Calculated properties

wurtzite ZnO with cerium substituted on 2.08% of cation sites and a compensating cation-vacancy concentration of 2.08% of cation sites, stress-free, one quasi-random Zn46CeO48 cell by r2SCAN+rVV10 (remark: not checked against measurements) → longitudinal bulk acoustic wave velocity along the c axis, open circuit 6.34 km s⁻¹
Ti-site Zn in amorphous Ti₄₇N₃₃O₂₀, mean over sites by r2SCAN meta-GGA (remark: not checked against measurements; a learned potential made the glass; some hops end in hardly any well; only 1 site gave a value; sites were chosen for an easy hop of the host's atom) → barrier to jump into a neighbouring Ti vacancy 0.12 eV, ΔQ relative to Ti self-diffusion (ΔE_m − E_b, vacancy mechanism, E_b > 0 for attraction) -0.91 eV